A surface Hf atom (bonded to 6 O, and to F of the adsorbate; 1.6 Å below the adsorbate-free surface's top heavy atom) beside reacted HF (split into F (on Hf) and H (on N)) on aminated monoclinic HfO2(001) slab with 3.8 NH2 and 3.8 OH per nm², both in bridge sites (areal coverage of 0.95 per square nanometer) was studied in r²SCAN ΔSCF on r²SCAN+rVV10 geometries (remark: its lab check passed, but had no case like this; the surface is metastable, as it has a lower form; its calibration, in a metal, may not carry over; other products may be lower; less sure for a transition metal in a compound), where its Hf 4f7/2 binding energy (referenced to the vacuum level of the adsorbate-free surface, calibrated to one measured line) equals 21.05 eV.